Relaxed structures from a DFT study of these cases:
- In on Si's site with added H near the interface of HfO2 on Si(001)
- In on Si's site near the interface of HfO2 on Si(001)

They can include metastable forms and reference structures, such as a clean host or a free molecule. Learned potentials proposed many of the starting structures, and made any amorphous part.

A periodic cell (H5Hf39InO90Si103, charge -1, net moment 1 μB), relaxed in r2SCAN:
238
Lattice="10.8885 0 0 0 10.8885 0 -0.3885 -0.5417 31.6355" pbc="T T T"
O 1.33 9.343 0.147
O 1.191 4.138 0.258
Si 7.638 8.369 0.369
Si 0.16 10.473 0.392
Si 5.357 10.697 0.418
Si 2.405 3.064 0.527
Si 10.871 5.18 0.645
Si 7.446 3.171 0.717
Si 5.827 4.965 0.713
Si 2.393 8.211 0.672
Si 1.238 1.305 1.664
Si 9.325 9.468 1.677
Si 6.54 1.325 1.82
Si 9.304 4.015 1.912
Si 3.972 4.098 1.911
Si 6.698 6.785 1.882
Si 3.928 9.489 1.867
Si 1.143 6.739 1.954
Si 8.016 -0.029 3.094
Si 10.728 2.593 3.132
Si 2.553 0.008 3.161
Si 5.286 8.113 3.214
Si 10.629 8.144 3.182
Si 5.22 2.649 3.255
Si 2.587 5.435 3.259
Si 8.053 5.463 3.28
Si 9.357 1.294 4.527
Si 1.191 4.008 4.517
Si 6.624 4.052 4.549
Si 1.156 9.514 4.501
Si 6.67 9.506 4.511
Si 3.881 1.312 4.604
Si 3.915 6.795 4.608
Si 9.385 6.798 4.637
Si 5.297 -0.045 5.893
Si 10.703 -0.047 5.909
Si 2.534 2.689 5.932
Si 8.001 2.684 5.882
Si 5.268 5.4 5.934
Si 10.755 5.393 5.912
Si 2.521 8.163 5.899
Si 7.992 8.16 5.932
Si 9.356 4.047 7.246
Si 3.912 9.505 7.243
Si 1.175 1.323 7.264
Si 6.647 1.322 7.266
Si 3.901 4.044 7.305
Si 1.207 6.766 7.283
Si 6.636 6.776 7.264
Si 9.359 9.495 7.306
Si 2.559 -0.025 8.606
Si 5.282 2.67 8.64
Si 10.713 2.697 8.602
Si 8.004 5.417 8.611
Si 5.256 8.132 8.591
Si 10.724 8.117 8.647
Si 8.002 -0.021 8.659
Si 2.546 5.412 8.672
Si 3.888 1.319 10.002
Si 9.388 1.364 9.992
Si 1.147 4.036 10.012
Si 6.642 4.069 9.971
Si 3.918 6.809 9.99
Si 9.354 6.756 10.006
Si 1.218 9.504 9.976
Si 6.589 9.489 9.969
Si 5.239 -0.062 11.347
Si -0.111 0.001 11.331
Si 8.042 2.742 11.33
Si 5.24 5.406 11.31
Si 7.961 8.13 11.309
Si 2.521 2.683 11.362
Si 10.7 5.397 11.413
Si 2.562 8.156 11.359
H 7.739 5.618 11.878
Si 6.653 1.346 12.547
Si 3.865 4.093 12.646
Si 9.383 9.482 12.57
Si 6.762 6.591 12.694
Si 1.232 6.771 12.714
Si 1.238 1.301 12.801
Si 9.381 4.025 12.835
Si 3.919 9.456 12.788
Si 8.017 0.003 13.784
Si 10.691 8.134 13.941
Si 2.626 5.424 14.069
Si 5.258 8.033 14.125
Si 2.565 -0.074 14.22
Si -0.083 2.688 14.185
In 5.289 2.695 14.206
Si 8.059 5.314 14.321
Si 6.697 9.563 15.137
Si 9.248 1.29 15.29
Si 9.516 6.77 15.42
Si 1.119 9.382 15.409
Si 1.359 4.07 15.527
Si 3.958 6.674 15.621
Si 3.872 1.171 15.732
Si 6.742 4.074 15.82
Si 8.133 8.326 16.439
Si 2.026 7.604 16.641
Si 10.343 10.584 16.553
Si 0.38 5.848 16.725
Si 5.558 -0.071 16.781
Si 7.738 2.231 16.854
Si 2.942 2.942 16.95
Si 5.191 5.197 17.16
O 9.186 9.481 17.216
O 6.663 1.04 17.35
O 7.017 7.626 17.355
O 4.087 3.99 17.633
O 10.607 0.419 18.02
H 2.216 8.063 18.037
O 5.074 9.816 18.019
H 8.509 2.599 18.064
O -0.004 5.42 18.24
O 2.36 2.43 18.406
O 5.699 5.803 18.607
Hf 5.983 7.994 19.037
Hf 9.224 10.233 19.304
O 7.719 8.983 19.428
Hf 0.985 1.399 19.469
O 3.906 7.895 19.609
O 1.678 10.303 19.553
Hf 3.682 9.994 19.713
O 10.562 2.84 19.804
O 8.074 0.889 19.913
O 4.316 1.067 19.927
O 8.568 6.16 19.86
O 5.955 3.025 20.043
Hf 10.103 4.865 19.969
Hf 3.911 3.179 20.163
O 10.119 8.753 20.303
O 2.47 4.575 20.501
Hf 6.817 4.975 20.462
O 8.488 3.781 20.654
O 5.48 9.75 20.662
O 10.481 0.382 20.793
Hf 6.228 0.926 20.78
O 6.517 7.155 20.793
O 2.066 1.966 21.091
O 4.805 5.073 21.072
Hf 3.332 6.623 21.146
Hf 8.385 7.864 21.187
Hf 9.201 2.018 21.385
Hf 0.855 9.586 21.48
O 0.332 5.278 21.551
O 1.51 7.65 21.588
O 2.945 10.079 21.647
O 7.629 9.89 21.906
O 7.303 1.96 22.195
O 4.025 2.893 22.23
Hf 1.66 3.812 22.289
O 9.13 6.349 22.43
O 4.405 7.675 22.354
O 6.892 4.939 22.511
O -0.232 2.831 22.573
O 5.242 0.497 22.661
Hf 3.198 0.886 22.741
Hf 5.701 9.111 22.751
O 3.024 5.441 22.946
O 10.172 8.736 22.851
Hf 0.153 6.769 23.003
Hf 5 4.529 23.22
O 1.057 -0.25 23.279
O 7.415 7.968 23.278
O 9.211 0.78 23.413
O 2.037 2.263 23.697
Hf 8.619 9.763 23.727
Hf 7.828 6.013 24.025
Hf 0.204 1.486 24.094
Hf 6.781 1.493 24.099
O 0.857 5.049 24.07
O 5.959 3.244 24.414
O 1.631 7.739 24.353
O 6.669 10.363 24.44
O 3.299 -0.239 24.499
O 5.719 5.995 24.521
O 4.964 8.596 24.764
O 9.932 6.664 24.85
Hf 2.613 6.005 24.955
O 3.654 4.25 25.097
O 8.545 4.422 25.223
Hf 1.657 9.59 25.264
O 0.246 2.868 25.548
O 5.135 1.336 25.612
O 8.854 9.62 25.72
O 0.723 0.409 25.806
O 7.992 1.519 25.778
Hf 10.515 4.813 25.775
O 7.649 7.038 25.861
Hf 4.781 10.277 25.899
Hf 5.672 7.26 26.099
Hf 4.389 3.003 26.4
O 3.66 6.84 26.497
O 1.41 5.669 26.558
Hf 9.406 7.777 26.579
O 0.344 8.719 26.734
O 3.05 9.495 26.791
Hf 7.803 3.29 26.857
O 5.946 4.192 26.899
O 6.229 9.203 27.061
Hf 8.007 -0.131 27.321
O 2.513 2.698 27.342
Hf 0.482 1.833 27.365
O 9.778 3.388 27.368
O 9.896 6 27.521
O 4.497 0.324 27.95
O 9.819 0.505 27.87
O 7.099 1.705 28.034
Hf 2.342 6.678 28.128
O 6.115 6.735 28.116
O 8.898 8.905 28.226
O 1.436 0.228 28.557
O 3.681 5.292 28.68
Hf -0.069 9.727 28.688
O 4.737 2.955 28.767
O 7.83 4.33 28.75
Hf 3.122 9.937 28.813
Hf 5.863 4.893 28.882
Hf 10.099 4.633 29.026
O 1.637 8.469 29.004
O 0.538 2.982 29.096
O 6.933 -0.442 29.201
Hf 2.515 3.624 29.153
O 1.208 5.375 29.191
O 4.367 8.432 29.239
Hf 6.353 8.481 29.181
Hf 5.635 1.17 29.286
O 7.488 7.347 30.477
O 10.208 10.245 30.515
O 4.418 -0.044 30.643
O 2.784 2.42 30.731
O 5.358 4.868 30.795
H 7.267 2.299 30.87
O 9.769 5.123 30.917
H 2.657 6.993 31.15
O 6.082 9.003 31.564

A periodic cell (H5Hf39InO90Si103, charge +1, net moment 1 μB), relaxed in r2SCAN:
238
Lattice="10.8885 0 0 0 10.8885 0 -0.3885 -0.5417 31.6355" pbc="T T T"
O 1.349 9.344 0.151
O 1.204 4.133 0.265
Si 7.655 8.369 0.361
Si 0.174 10.468 0.387
Si 5.379 10.704 0.414
Si 2.42 3.059 0.514
Si -0.005 5.176 0.638
Si 7.471 3.171 0.705
Si 5.845 4.96 0.705
Si 2.414 8.209 0.657
Si 1.254 1.301 1.654
Si 9.344 9.46 1.67
Si 6.565 1.327 1.813
Si 9.321 4.01 1.908
Si 3.992 4.089 1.898
Si 1.165 6.735 1.939
Si 6.716 6.78 1.874
Si 3.949 9.486 1.855
Si 2.571 0.001 3.147
Si 8.036 -0.034 3.08
Si 10.748 2.586 3.12
Si 5.241 2.644 3.243
Si 2.608 5.429 3.24
Si 5.303 8.11 3.203
Si 10.649 8.137 3.168
Si 8.07 5.456 3.272
Si 9.375 1.285 4.508
Si 1.212 4.004 4.495
Si 6.641 4.046 4.536
Si 1.173 9.507 4.483
Si 6.688 9.504 4.494
Si 3.901 1.306 4.584
Si 3.93 6.79 4.59
Si 9.406 6.793 4.62
Si 10.719 -0.057 5.893
Si 5.314 -0.048 5.879
Si 2.556 2.684 5.911
Si 8.018 2.669 5.866
Si 5.286 5.397 5.917
Si 10.78 5.386 5.894
Si 2.535 8.155 5.886
Si 8.012 8.155 5.912
Si 1.196 1.315 7.232
Si 9.378 4.037 7.209
Si 6.654 6.776 7.239
Si 3.929 9.499 7.218
Si 6.66 1.316 7.254
Si 3.917 4.045 7.28
Si 1.219 6.763 7.271
Si 9.37 9.489 7.287
Si 2.572 -0.038 8.582
Si 5.294 2.674 8.626
Si 10.739 2.689 8.568
Si 8.033 5.408 8.572
Si 5.274 8.127 8.573
Si 10.731 8.113 8.641
Si 8.008 -0.039 8.652
Si 2.572 5.41 8.662
Si 9.422 1.342 9.944
Si 6.67 4.076 9.935
Si 3.892 1.321 9.966
Si 1.163 4.031 9.972
Si 9.364 6.733 9.984
Si 3.955 6.8 9.974
Si 1.236 9.493 9.955
Si 6.609 9.457 9.97
Si 5.199 -0.096 11.325
Si -0.101 -0.017 11.316
Si 2.514 2.662 11.339
Si 8.107 2.768 11.265
Si 5.328 5.434 11.316
Si 2.581 8.143 11.348
Si 7.954 8.059 11.334
Si 10.727 5.391 11.385
Si 6.828 1.194 12.367
Si 3.848 4.134 12.542
Si 9.429 9.412 12.534
Si 1.252 6.753 12.693
Si 1.209 1.314 12.786
Si 9.384 4.051 12.799
Si 6.637 6.714 12.798
Si 3.881 9.472 12.797
H 6.362 1.92 13.6
Si 8.094 -0.081 13.797
Si -0.17 8.11 13.953
Si 2.638 5.418 14.075
Si 5.229 8.068 14.138
Si 2.519 -0.062 14.213
Si -0.109 2.71 14.171
Si 8.02 5.376 14.221
In 5.018 2.947 14.42
Si 6.664 9.599 15.141
Si 9.238 1.309 15.277
Si 9.477 6.779 15.396
Si 1.101 9.392 15.421
Si 1.321 4.088 15.511
Si 3.931 6.709 15.624
Si 3.795 1.162 15.755
Si 6.764 4.167 15.811
Si 8.099 8.346 16.453
Si 10.322 10.599 16.567
Si 0.333 5.863 16.726
Si 1.994 7.61 16.656
Si 5.544 -0.032 16.793
Si 7.722 2.275 16.83
Si 2.887 2.97 16.975
Si 5.172 5.249 17.164
O 9.163 9.493 17.195
O 6.625 1.114 17.31
O 6.972 7.639 17.336
O 4.065 4.025 17.536
O 10.589 0.431 18.018
H 8.502 2.651 18.03
O 5.055 9.851 17.999
H 2.205 8.044 18.055
O -0.032 5.4 18.223
O 2.341 2.462 18.421
O 5.663 5.823 18.611
Hf 5.968 8.008 19.073
Hf 9.217 10.244 19.324
O 7.721 8.981 19.407
Hf 0.98 1.411 19.503
O 1.665 10.312 19.542
O 3.893 7.907 19.601
Hf 3.664 10.005 19.732
O 10.544 2.842 19.798
O 8.553 6.155 19.847
O 8.063 0.903 19.898
O 4.32 1.069 19.924
O 5.957 3.036 20.035
Hf 10.087 4.866 19.986
Hf 3.921 3.179 20.237
O 10.117 8.754 20.299
O 2.472 4.576 20.515
Hf 6.817 4.971 20.491
O 5.486 9.737 20.639
O 8.488 3.786 20.683
O 10.471 0.386 20.796
Hf 6.226 0.909 20.789
O 6.514 7.156 20.799
O 2.067 1.97 21.104
O 4.805 5.069 21.093
Hf 3.324 6.625 21.158
Hf 8.389 7.871 21.195
Hf 9.19 2.016 21.407
Hf 0.846 9.583 21.49
O 0.329 5.284 21.551
O 1.508 7.652 21.588
O 2.936 10.079 21.645
O 7.638 9.894 21.885
O 7.286 1.954 22.198
O 4.04 2.878 22.261
Hf 1.645 3.824 22.312
O 9.125 6.352 22.419
O 4.4 7.684 22.35
O 6.894 4.935 22.526
O -0.238 2.837 22.573
O 5.23 0.469 22.656
Hf 3.184 0.872 22.772
O 10.17 8.74 22.843
Hf 5.703 9.111 22.761
O 3.021 5.449 22.952
Hf 0.148 6.773 23.01
Hf 5 4.538 23.25
O 1.059 -0.239 23.274
O 7.423 7.978 23.273
O 9.211 0.787 23.4
O 2.028 2.27 23.705
Hf 8.618 9.771 23.732
Hf 7.832 6.021 24.033
Hf 0.197 1.489 24.104
Hf 6.774 1.498 24.112
O 0.852 5.051 24.069
O 5.963 3.254 24.439
O 1.621 7.744 24.353
O 6.681 10.365 24.431
O 3.288 -0.242 24.512
O 5.722 6.009 24.522
O 9.925 6.669 24.846
O 4.966 8.606 24.761
Hf 2.608 6.013 24.963
O 3.656 4.261 25.099
O 8.543 4.428 25.22
Hf 1.648 9.586 25.282
O 5.128 1.334 25.602
O 0.244 2.872 25.553
O 8.871 9.628 25.717
O 0.714 0.407 25.807
O 7.997 1.525 25.771
Hf 10.511 4.814 25.777
O 7.647 7.049 25.86
Hf 4.775 10.28 25.91
Hf 5.67 7.269 26.104
Hf 4.393 3.009 26.401
O 3.656 6.849 26.497
O 1.405 5.672 26.557
Hf 9.401 7.78 26.584
O 0.348 8.712 26.75
O 3.049 9.493 26.801
Hf 7.799 3.301 26.855
O 5.942 4.209 26.899
O 6.232 9.213 27.056
Hf 8.011 -0.119 27.318
O 2.512 2.707 27.339
Hf 0.482 1.838 27.371
O 9.774 3.392 27.369
O 9.891 6.002 27.519
O 4.491 0.333 27.948
O 9.819 0.509 27.876
O 7.092 1.714 28.02
Hf 2.329 6.683 28.128
O 6.115 6.748 28.115
O 8.89 8.91 28.225
O 1.435 0.232 28.559
O 7.826 4.337 28.75
O 3.676 5.306 28.684
Hf -0.068 9.731 28.686
O 4.735 2.967 28.76
Hf 3.123 9.94 28.82
Hf 5.86 4.906 28.877
Hf 10.093 4.636 29.024
O 1.645 8.474 29.016
O 0.538 2.988 29.098
Hf 2.515 3.633 29.147
O 6.937 -0.426 29.198
O 1.2 5.381 29.192
Hf 6.375 8.494 29.174
Hf 5.632 1.18 29.277
O 4.393 8.463 29.257
O 7.502 7.348 30.474
O 10.21 10.24 30.518
O 4.434 -0.024 30.656
O 2.794 2.42 30.721
O 5.36 4.869 30.796
H 7.306 2.298 30.866
O 9.768 5.119 30.922
H 2.677 6.991 31.138
O 6.108 9.012 31.575

A periodic cell (H5Hf39InO90Si103, charge -1, net moment 1 μB), relaxed in r2SCAN:
238
Lattice="10.8885 0 0 0 10.8885 0 -0.3885 -0.5417 31.6355" pbc="T T T"
O 1.323 9.328 0.149
O 1.193 4.127 0.25
Si 7.631 8.352 0.37
Si 0.158 10.463 0.403
Si 5.347 10.68 0.421
Si 2.406 3.051 0.528
Si 7.443 3.157 0.72
Si 5.825 4.951 0.72
Si 10.874 5.166 0.651
Si 2.387 8.199 0.679
Si 1.239 1.293 1.671
Si 9.32 9.45 1.676
Si 6.537 1.307 1.817
Si 9.306 3.999 1.913
Si 3.97 4.082 1.914
Si 6.696 6.77 1.89
Si 3.924 9.474 1.875
Si 1.144 6.722 1.962
Si 8.012 -0.048 3.092
Si 10.727 2.577 3.135
Si 2.55 -0.007 3.167
Si 5.282 8.098 3.22
Si 10.623 8.126 3.182
Si 5.215 2.626 3.252
Si 2.588 5.418 3.263
Si 8.054 5.444 3.283
Si 9.355 1.271 4.526
Si 1.192 3.991 4.519
Si 6.622 4.028 4.544
Si 1.152 9.495 4.501
Si 6.669 9.49 4.515
Si 3.882 1.293 4.61
Si 3.913 6.777 4.616
Si 9.386 6.78 4.641
Si 5.294 -0.062 5.896
Si 10.699 -0.068 5.904
Si 2.537 2.67 5.93
Si 7.996 2.655 5.873
Si 5.271 5.378 5.924
Si 10.76 5.376 5.909
Si 2.515 8.143 5.898
Si 7.992 8.141 5.926
Si 9.355 4.021 7.224
Si 3.91 9.482 7.24
Si 1.178 1.299 7.254
Si 6.644 1.302 7.272
Si 3.904 4.03 7.3
Si 1.206 6.749 7.291
Si 6.638 6.752 7.253
Si 9.355 9.477 7.302
Si 2.56 -0.046 8.59
Si 5.278 2.657 8.635
Si 10.706 2.67 8.567
Si 8.017 5.395 8.58
Si 5.252 8.093 8.57
Si 10.715 8.102 8.644
Si 7.994 -0.052 8.652
Si 2.559 5.399 8.665
Si 6.662 4.057 9.95
Si 3.888 1.297 9.988
Si 9.396 1.331 9.964
Si 1.137 4.016 9.964
Si 9.355 6.719 9.997
Si 3.945 6.773 9.999
Si 6.595 9.424 9.953
Si 1.224 9.481 9.966
Si 5.239 -0.105 11.301
Si -0.121 -0.03 11.308
Si 2.487 2.659 11.311
Si 8.071 2.737 11.278
Si 5.307 5.395 11.324
Si 7.942 8.049 11.315
Si 2.575 8.134 11.341
Si 10.729 5.386 11.373
Si 6.729 1.275 12.457
Si 9.38 9.433 12.539
Si 3.828 4.091 12.576
Si 1.252 6.749 12.701
Si 1.198 1.303 12.776
Si 9.384 4.036 12.778
Si 6.624 6.705 12.784
Si 3.891 9.472 12.776
Si 8.032 -0.046 13.764
In 5.017 2.327 13.929
Si 10.696 8.111 13.911
Si 2.636 5.406 14.06
Si 5.227 8.062 14.118
Si 2.507 -0.082 14.19
Si -0.113 2.704 14.158
Si 8.058 5.407 14.175
H 5.619 3.925 14.887
Si 6.674 9.579 15.141
Si 9.226 1.285 15.252
Si 9.499 6.784 15.396
Si 1.08 9.379 15.393
Si 1.337 4.077 15.509
Si 3.928 6.705 15.611
Si 3.785 1.12 15.784
Si 6.788 4.234 15.809
Si 8.112 8.336 16.429
Si 10.322 10.598 16.539
Si 1.991 7.607 16.628
Si 7.673 2.241 16.749
Si 0.351 5.853 16.703
Si 5.535 -0.069 16.77
Si 2.923 2.973 16.936
Si 5.167 5.279 17.164
O 9.169 9.494 17.204
O 6.596 1.102 17.312
O 7.015 7.627 17.363
O 4.111 4.01 17.539
H 8.423 2.745 17.929
O 10.604 0.435 18.002
H 2.2 8.062 18.023
O 5.079 9.829 18.024
O -0.036 5.412 18.215
O 2.373 2.473 18.407
O 5.671 5.83 18.624
Hf 5.985 8.015 19.051
Hf 9.229 10.246 19.296
O 7.725 8.997 19.429
Hf 0.992 1.421 19.46
O 1.68 10.325 19.543
O 3.902 7.911 19.613
Hf 3.679 10.007 19.718
O 10.558 2.851 19.79
O 8.072 0.906 19.889
O 4.323 1.077 19.93
O 8.563 6.171 19.862
O 5.957 3.043 20.049
Hf 10.101 4.877 19.964
Hf 3.918 3.187 20.196
O 10.123 8.767 20.299
O 2.478 4.592 20.504
Hf 6.819 4.987 20.482
O 8.491 3.792 20.656
O 5.484 9.756 20.66
O 10.482 0.398 20.78
Hf 6.234 0.925 20.782
O 6.52 7.171 20.803
O 2.066 1.981 21.086
O 4.809 5.085 21.092
Hf 3.332 6.637 21.154
Hf 8.391 7.883 21.193
Hf 9.203 2.027 21.381
O 0.333 5.293 21.546
Hf 0.853 9.601 21.479
O 1.511 7.665 21.59
O 2.942 10.089 21.643
O 7.633 9.906 21.904
O 7.307 1.961 22.193
O 4.024 2.901 22.242
Hf 1.656 3.828 22.293
O 9.132 6.364 22.431
O 4.404 7.69 22.36
O 6.899 4.945 22.522
O -0.233 2.843 22.566
O 5.238 0.501 22.66
Hf 3.193 0.89 22.752
O 10.174 8.751 22.848
Hf 5.705 9.123 22.76
O 3.021 5.455 22.952
Hf 0.155 6.781 23.006
Hf 5 4.546 23.236
O 1.062 -0.228 23.27
O 7.422 7.983 23.281
O 9.216 0.79 23.41
O 2.033 2.279 23.696
Hf 8.621 9.776 23.735
Hf 7.836 6.026 24.035
Hf 0.202 1.5 24.096
Hf 6.782 1.503 24.104
O 0.855 5.06 24.071
O 5.958 3.252 24.415
O 1.63 7.751 24.355
O 6.674 10.373 24.436
O 3.298 -0.227 24.504
O 5.727 6.009 24.526
O 4.967 8.61 24.769
O 9.933 6.676 24.852
Hf 2.611 6.017 24.966
O 3.66 4.266 25.105
O 8.546 4.433 25.23
Hf 1.655 9.598 25.276
O 5.137 1.344 25.62
O 0.249 2.88 25.55
O 8.855 9.631 25.724
O 0.719 0.419 25.802
O 7.992 1.527 25.779
Hf 10.518 4.824 25.783
O 7.653 7.053 25.864
Hf 4.775 10.288 25.912
Hf 5.677 7.274 26.108
Hf 4.393 3.013 26.411
O 3.663 6.854 26.499
O 1.413 5.685 26.566
Hf 9.411 7.787 26.588
O 0.345 8.731 26.734
O 3.046 9.51 26.797
Hf 7.809 3.296 26.868
O 5.953 4.198 26.904
O 6.226 9.21 27.065
Hf 8.009 -0.127 27.332
O 2.516 2.706 27.347
Hf 0.484 1.842 27.369
O 9.785 3.399 27.371
O 9.896 6.009 27.527
O 9.819 0.516 27.875
O 4.498 0.326 27.96
O 7.1 1.705 28.04
Hf 2.361 6.692 28.144
O 6.12 6.739 28.119
O 8.902 8.916 28.23
O 1.437 0.237 28.556
O 3.691 5.293 28.68
Hf -0.069 9.738 28.7
O 4.742 2.956 28.767
O 7.836 4.331 28.756
Hf 3.121 9.947 28.832
Hf 5.87 4.897 28.892
Hf 10.11 4.642 29.035
O 1.632 8.481 29.009
O 0.544 2.99 29.098
O 6.93 -0.443 29.209
Hf 2.52 3.628 29.162
O 1.218 5.383 29.194
O 4.344 8.41 29.215
Hf 6.337 8.481 29.195
Hf 5.639 1.173 29.299
O 7.476 7.334 30.473
O 10.213 10.248 30.523
O 4.405 -0.069 30.635
O 2.787 2.411 30.729
O 5.358 4.857 30.8
H 7.255 2.289 30.868
O 9.776 5.12 30.923
H 2.651 6.986 31.153
O 6.066 8.982 31.55

A periodic cell (H5Hf39InO90Si103, charge -1, net moment 1 μB), relaxed in r2SCAN:
238
Lattice="10.8885 0 0 0 10.8885 0 -0.3885 -0.5417 31.6355" pbc="T T T"
O 1.336 9.337 0.151
O 1.198 4.132 0.257
Si 7.639 8.36 0.374
Si 0.167 10.467 0.402
Si 5.357 10.689 0.427
Si 2.412 3.056 0.532
Si 7.451 3.165 0.724
Si 5.832 4.959 0.721
Si 10.879 5.173 0.653
Si 2.397 8.205 0.682
Si 1.245 1.298 1.674
Si 9.33 9.456 1.68
Si 6.545 1.316 1.825
Si 9.312 4.007 1.918
Si 3.978 4.089 1.916
Si 6.703 6.777 1.892
Si 3.932 9.482 1.879
Si 1.151 6.73 1.964
Si 8.023 -0.04 3.094
Si 10.735 2.584 3.138
Si 2.558 0 3.171
Si 5.29 8.106 3.224
Si 10.633 8.134 3.187
Si 5.226 2.639 3.26
Si 2.597 5.425 3.264
Si 8.061 5.453 3.288
Si 9.364 1.278 4.529
Si 1.202 3.998 4.52
Si 1.162 9.502 4.508
Si 6.679 9.499 4.516
Si 3.89 1.304 4.612
Si 6.631 4.039 4.555
Si 3.921 6.784 4.617
Si 9.396 6.787 4.645
Si 5.304 -0.052 5.894
Si 10.707 -0.06 5.909
Si 2.545 2.679 5.932
Si 8.009 2.663 5.878
Si 5.278 5.391 5.934
Si 10.77 5.383 5.91
Si 2.526 8.149 5.902
Si 8 8.149 5.928
Si 9.37 4.028 7.227
Si 3.922 9.492 7.237
Si 1.185 1.308 7.257
Si 6.655 1.309 7.274
Si 3.911 4.038 7.304
Si 1.214 6.755 7.294
Si 6.646 6.769 7.263
Si 9.362 9.482 7.305
Si 2.568 -0.045 8.585
Si 5.287 2.667 8.633
Si 10.722 2.682 8.576
Si 8.03 5.401 8.575
Si 5.264 8.123 8.581
Si 10.722 8.107 8.644
Si 8.003 -0.046 8.655
Si 2.567 5.405 8.67
Si 6.668 4.071 9.944
Si 3.887 1.309 9.977
Si 9.41 1.333 9.962
Si 1.154 4.021 9.983
Si 9.362 6.722 9.995
Si 3.952 6.795 9.992
Si 6.606 9.448 9.98
Si 1.234 9.484 9.963
Si 5.196 -0.102 11.319
Si -0.105 -0.028 11.307
Si 2.508 2.654 11.322
Si 8.097 2.765 11.267
Si 5.324 5.426 11.306
Si 7.952 8.048 11.322
Si 2.577 8.14 11.344
Si 10.725 5.386 11.378
Si 6.824 1.185 12.374
Si 3.861 4.104 12.539
Si 9.426 9.4 12.53
Si 1.253 6.747 12.7
Si 1.211 1.304 12.78
Si 9.388 4.041 12.8
Si 6.638 6.701 12.794
Si 3.884 9.463 12.799
H 6.337 1.864 13.629
Si 8.096 -0.093 13.764
Si -0.171 8.098 13.93
Si 2.647 5.402 14.041
Si 5.234 8.056 14.126
Si 2.523 -0.069 14.201
Si -0.102 2.701 14.16
Si 8.022 5.365 14.209
In 5.004 2.932 14.413
Si 6.676 9.588 15.135
Si 9.24 1.289 15.257
Si 9.485 6.769 15.388
Si 1.101 9.38 15.404
Si 1.344 4.079 15.505
Si 3.938 6.681 15.612
Si 3.792 1.138 15.777
Si 6.765 4.147 15.806
Si 8.114 8.335 16.422
Si 10.329 10.588 16.544
Si 1.998 7.594 16.629
Si 0.341 5.85 16.698
Si 5.551 -0.046 16.774
Si 7.726 2.255 16.804
Si 2.905 2.963 16.964
Si 5.181 5.228 17.156
O 9.171 9.487 17.202
O 6.628 1.1 17.319
O 7.006 7.633 17.346
O 4.08 4.006 17.602
O 10.599 0.425 18.009
H 8.517 2.62 18.003
H 2.203 8.028 18.032
O 5.077 9.839 18.012
O -0.03 5.401 18.212
O 2.345 2.471 18.428
O 5.682 5.818 18.609
Hf 5.979 8.006 19.037
Hf 9.218 10.24 19.3
O 7.717 8.988 19.422
Hf 0.977 1.406 19.474
O 1.673 10.312 19.547
O 3.901 7.909 19.605
Hf 3.678 10.006 19.715
O 10.549 2.842 19.799
O 8.064 0.896 19.903
O 4.31 1.079 19.923
O 8.563 6.166 19.859
O 5.948 3.037 20.046
Hf 10.096 4.869 19.96
Hf 3.904 3.19 20.179
O 10.114 8.762 20.3
O 2.465 4.589 20.507
Hf 6.813 4.983 20.469
O 8.483 3.788 20.653
O 5.479 9.761 20.657
O 10.473 0.388 20.788
Hf 6.221 0.936 20.78
O 6.513 7.164 20.79
O 2.056 1.974 21.093
O 4.801 5.082 21.078
Hf 3.33 6.635 21.149
Hf 8.382 7.874 21.19
Hf 9.195 2.024 21.386
O 0.322 5.285 21.547
Hf 0.85 9.592 21.481
O 1.506 7.657 21.588
O 2.94 10.087 21.643
O 7.63 9.893 21.903
O 7.299 1.964 22.196
O 4.016 2.901 22.235
Hf 1.651 3.823 22.294
O 9.124 6.359 22.431
O 4.402 7.688 22.354
O 6.889 4.945 22.515
O -0.24 2.838 22.571
O 5.234 0.503 22.659
Hf 3.188 0.89 22.749
Hf 5.7 9.123 22.755
O 3.019 5.454 22.949
O 10.171 8.744 22.85
Hf 0.148 6.775 23.005
Hf 4.994 4.541 23.227
O 1.057 -0.236 23.273
O 7.412 7.975 23.28
O 9.208 0.786 23.412
O 2.029 2.274 23.699
Hf 8.616 9.769 23.732
Hf 7.827 6.02 24.031
Hf 0.198 1.494 24.097
Hf 6.779 1.5 24.105
O 0.852 5.055 24.07
O 5.947 3.247 24.412
O 1.626 7.747 24.353
O 6.668 10.37 24.433
O 3.295 -0.231 24.503
O 5.719 6.003 24.525
O 4.963 8.605 24.767
O 9.929 6.67 24.852
Hf 2.608 6.014 24.961
O 3.652 4.261 25.101
O 8.541 4.427 25.229
Hf 1.653 9.594 25.273
O 5.136 1.34 25.622
O 0.244 2.875 25.551
O 8.851 9.626 25.723
O 0.718 0.415 25.804
O 7.989 1.524 25.781
Hf 10.513 4.819 25.781
O 7.648 7.046 25.863
Hf 4.774 10.283 25.909
Hf 5.672 7.269 26.105
Hf 4.39 3.012 26.404
O 3.659 6.848 26.499
O 1.408 5.679 26.562
Hf 9.406 7.783 26.585
O 0.342 8.726 26.735
O 3.045 9.504 26.797
Hf 7.805 3.294 26.869
O 5.949 4.195 26.902
O 6.226 9.208 27.064
Hf 8.006 -0.128 27.33
O 2.514 2.703 27.345
Hf 0.482 1.838 27.369
O 9.781 3.395 27.373
O 9.893 6.005 27.526
O 9.818 0.511 27.875
O 4.495 0.324 27.96
O 7.099 1.706 28.041
Hf 2.35 6.685 28.137
O 6.116 6.739 28.119
O 8.898 8.911 28.229
O 1.435 0.233 28.557
O 3.686 5.293 28.682
Hf -0.07 9.733 28.697
O 4.739 2.956 28.769
O 7.831 4.331 28.756
Hf 3.12 9.942 28.828
Hf 5.864 4.897 28.89
Hf 10.105 4.639 29.034
O 1.633 8.474 29.007
O 0.541 2.986 29.099
O 6.931 -0.442 29.206
Hf 2.518 3.625 29.16
O 1.212 5.379 29.193
O 4.356 8.422 29.23
Hf 6.346 8.481 29.192
Hf 5.635 1.172 29.297
O 7.482 7.34 30.478
O 10.216 10.245 30.523
O 4.415 -0.056 30.645
O 2.788 2.414 30.732
O 5.361 4.862 30.802
H 7.263 2.294 30.874
O 9.778 5.121 30.925
H 2.662 6.993 31.157
O 6.078 8.993 31.561
